Calculated properties

EAM (force field) gives Ni<sub>2</sub>Mo (space group P6<sub>3</sub>/mmc) a C<sub>44</sub> of 46.93 GPa, a Voigt-Reuss-Hill Poisson ratio ν<sub>VRH</sub> of 0.330, a longitudinal sound velocity v<sub>l</sub> (polycrystalline) of 5.058 km s⁻¹, a shear sound speed (polycrystalline) of 2.546 km s⁻¹ and an elastic Debye temperature θ<sub>D</sub> of 363.5 K.
rev-vdW-DF2 gives ordered W<sub>0.25</sub>Mo<sub>0.75</sub>Te<sub>2</sub> (space group Imm2) (at p = 4.5 GPa) a hole effective mass (harmonic mean over directions) of 0.741 m_e.
DFT-PBEsol predicts that BaSrHf2O6 (space group P4/mmm, tetragonal) (+2% (100) biaxial strain) has a cell parameter along the c axis of 8.414 Å, a volumetric mass density of 7.775 g/cm³, a ⟨d<sub>NN</sub>⟩ of 2.242 Å, a smallest first-neighbour distance of barium of 2.934 Å, a distance from barium to the furthest atom in its first coordination sphere of 3.008 Å and a (100) out-of-plane strain of -0.854 %.
PET-OMAD-S (machine-learned potential) predicts that Nb<sub>3</sub>Mo<sub>3</sub>C<sub>4</sub> (space group P4mm) (at p = 2.5 GPa) has a volume of 11.9 Å³ per atom.
rSCAN predicts that 4H-GeC (space group P6<sub>3</sub>mc) (P63mc starting geometry) has a volume of 11.9 Å³ per atom.
TPSS predicts that Cd<sub>3</sub>S<sub>2</sub>Se (space group Cm) (-2.25% equibiaxial strain in (100), other strain components zero) has a hole effective mass (harmonic mean over directions) of 0.332 m_e.
RPBE gives NiAgCu (space group P3m1) (remark: doubtful) a mean magnitude of the group velocity on the Fermi surface of 4.661 10⁵ m/s.
DFT-PBE gives an ultrathin sheet of MoZrTaSe6 (remark: doubtful) a spin polarization P close to the Fermi level of -6.75 %.
GW (G0W0 from PBE) gives AlYO3 (space group P3m1) (+1% biaxial strain in the (0001) plane) a computed lowest direct band-gap energy E<sub>dir</sub> of 4.540 eV.
DFT-PBEsol gives Pd3PtAl3Ge (space group R3) (+0.8% biaxial strain in the (0001) plane) a (0001) out-of-plane strain of -0.706 %.
MACE-MPA-0 (machine-learned potential) gives GaAl2P3 (space group Cmc21) (Cmc21 order with 33% unlike pairs) an E<sub>form</sub> of -0.56 eV atom⁻¹.
DFT-PBE gives ordered Sc<sub>0.5</sub>In<sub>0.5</sub>N (space group P-3m1) (-2.4% strain applied along the [0001] axis) a lowest zone-centre optic mode frequency (negative when imaginary) of 78.24 cm-1.
DFT-PBE gives Heusler Rh<sub>2</sub>CuSn a DOS near E<sub>F</sub> (about ±0.2 eV) of 0.414 states/eV per atom and a mean magnitude of the group velocity on the Fermi surface of 5.020 10⁵ m/s.
PET-OMAD-S (machine-learned potential) predicts that Nb4AsP3 (space group Cm) has a B<sub>0</sub> of 172 GPa.
PBE0@PBE predicts that HgPtF6 (space group R-3m) has a computed VBM–CBM gap of 4.31 eV.
DFT-PBE gives ordered Mg<sub>0.25</sub>Cd<sub>0.75</sub>O (space group Cm) a computed lowest direct band-gap energy E<sub>dir</sub> of 0.356 eV.
SCAN gives NbMoS<sub>2</sub>Se<sub>2</sub> (space group P3m1) (remark: doubtful: it includes the strain energy of another functional's geometry) an E<sub>form</sub> of -0.92 eV atom⁻¹.
rev-vdW-DF2 predicts that Ca<sub>2</sub>BiTaO<sub>6</sub> (space group Pmm2) (remark: doubtful) has a hole effective mass (harmonic mean over directions) of 1.238 m_e.
DFT-PBEsol gives B<sub>3</sub>NP<sub>2</sub> (space group Imm2) (+2% (100) biaxial strain) (remark: without LO-TO splitting) a highest optical phonon frequency at Γ of 911 cm-1.
DFT-PBE predicts that Sr<sub>2</sub>SbTaO<sub>6</sub> (space group I4/m) has an electron effective mass m* of 0.52 m_e.
PW91 gives W<sub>2</sub>Fe<sub>4</sub>ZnSn (space group R-3m) (non-spin-polarized) (remark: doubtful: it includes the strain energy of another functional's geometry) a ΔE relative to the FM-initialized calculation of 72.94 meV per Fe atom.
RPBE gives antiperovskite Mn<sub>3</sub>AlC (using the Mn<sub>3</sub>ZnC cell parameters) a DOS near E<sub>F</sub> (about ±0.2 eV) of 0.947 states/eV per atom, a spin polarization P close to the Fermi level of -35.09 % and a largest single-site spin moment (m<sub>max</sub>) of 1.562 μB. When unstrained Mn3AlC (perovskite type, Pm-3m) is measured, the ordered moment is 1.25 μB (for Mn).
TPSS gives BeZn<sub>2</sub> (space group Amm2) a DOS near E<sub>F</sub> (about ±0.2 eV) of 0.200 states/eV per atom.
PBE+SOC predicts that NaCl-type TlI has a computed VBM–CBM gap of 1.79 eV. In the lab, TlI (Cmcm) shows a band gap of 2.8 eV.
DFT-PBE gives B2 RuAl (space group Pm-3m) a DOS near E<sub>F</sub> (about ±0.2 eV) of 0.771 states/eV per atom and a mean magnitude of the group velocity on the Fermi surface of 5.673 10⁵ m/s.
RPBE+D3 predicts that ordered Cd<sub>0.75</sub>Hg<sub>0.25</sub>S (space group P-43m) has a volume of 25.8 Å³ per atom.
DFT-PBE gives TiNbRu2 (space group P4/mmm) a volume of 15.3 Å³ per atom.
DFT-PBE predicts that PbTi<sub>2</sub>ZrO<sub>6</sub> (space group R32) has a DOS near E<sub>F</sub> (about ±0.2 eV) of 0.460 states/eV per atom, a spin polarization P close to the Fermi level of 69.89 % and a largest single-site spin moment (m<sub>max</sub>) of 0.720 μB.
PBE+D3(BJ) predicts that TaMoS<sub>2</sub>Se<sub>2</sub> (space group P-6m2) (-3% (0001) biaxial strain) has a volume of 18.3 Å³ per atom.
PBE+D3 predicts that AlBNAs (space group P-6m2) has an arithmetic mean of the Voigt and Reuss shear moduli of 42.88 GPa, a Hill Young's modulus E<sub>H</sub> of 107.1 GPa, a C<sub>11</sub> of 375.7 GPa, a C<sub>12</sub> of 132.4 GPa and a C<sub>13</sub> of 3.63 GPa.
GW (G0W0 from PBEsol) gives 1T-HfS<sub>2</sub> a computed lowest direct band-gap energy E<sub>dir</sub> of 2.696 eV.
DFT-PBEsol predicts that FeCo2Pt (space group P-6m2) (remark: doubtful) has a DOS near E<sub>F</sub> (about ±0.2 eV) of 1.104 states/eV per atom.